compound	case	theory	remark	result
bare tetragonal SrTiO3(001), SrO-ended	ordered monolayer of the thiol C10H5F17S (R-SH → RS* + H*, R = 1H,1H,2H,2H-perfluorodecyl, H* on a surface anion), 2.2 molecules per nm², 2 per cell	optB88-vdW on rev-vdW-DF2 geometries	this kind of calculation missed its lab check; such changes were mostly too negative	change in work function on coating (the step in the vacuum level, with no band bending) 1.87 eV
clean tantalum (110) surface	ordered monolayer of the alkyne C8H6 (R-C≡CH → RCC* + ½ H2, R = phenyl), 5.21 molecules per nm², 2 per cell	rev-vdW-DF2	this kind of calculation missed its lab check; such changes were mostly too negative	change in work function on coating -0.85 eV
bare CoSi2(111), ending in a Si-Co-Si trilayer	ordered monolayer of the thiol C8H18S (R-SH → RS* + ½ H2, R = octyl), 3.28 molecules per nm², 2 per cell	r2SCAN+rVV10 on rev-vdW-DF2 geometries	this kind of calculation missed its lab check; such changes were mostly too negative	change in work function on coating -1.70 eV
clean iridium (111) surface	ordered monolayer of the phosphonic acid C11H25O3P (R-PO(OH)2 → RPO3H* + ½ H2, R = undecyl), 3.93 molecules per nm², 1 per cell	BEEF-vdW on rev-vdW-DF2 geometries	this kind of calculation missed its lab check; such changes were mostly too negative	change in work function on coating -1.89 eV